PBE predicts that Mo2AlC MAX phase (at 3 GPa) has a lattice constant a of 3.007 Å, a unit-cell edge length c of 13.44 Å, a mass density of 7.286 g/cm^3, a mean nearest-neighbour distance of 2.276 Å and an average distance from the Mo site to its 3 nearest neighbors of 2.112 Å.
PBE gives ordered In0.5GaAl0.5O3 [Cm, No. 8] ((001) biaxial strain, ε = +1.6%) a lattice constant a of 12.72 Å, a b of 3.181 Å, a unit-cell edge length c of 6.008 Å, a mass density of 5.309 g/cm^3, a mean nearest-neighbour distance of 1.903 Å and a minimum first-shell distance around Al of 1.839 Å.
MACE-MPA-0 (machine-learned potential) gives a sheet of WSnTe4 a ΔHf of 0.00 eV per atom.
PET-OMat-S (machine-learned potential) gives HgInGaTe4 [Aem2] a ΔHf of -0.29 eV per atom.
PBEsol predicts that InAlS3 [R-3c, No. 167] has a harmonic mean of the directional hole effective masses of 0.309 m₀.
LDA+SOC gives NbPtSe2Te2 [P2/m, No. 10] a DOS within ~0.2 eV of EF of 0.737 states/eV per atom.
LDA predicts that Cs4PbSnSe6 [Cm, No. 8] ((001) biaxial strain, ε = +2%) has an E_strained − E_unstrained of 2.506 meV per atom and a half-trace of the in-plane stress tensor (compression negative) of 0.515 GPa.
PET-OMAD-S (machine-learned potential) predicts that Cu2GaScO4 [P-3m1, No. 164] ([11-20]–[0001] shear strain: +5.4%) has an E_strained − E_unstrained of 2.031 meV per atom and a stress in shear of 1.138 GPa.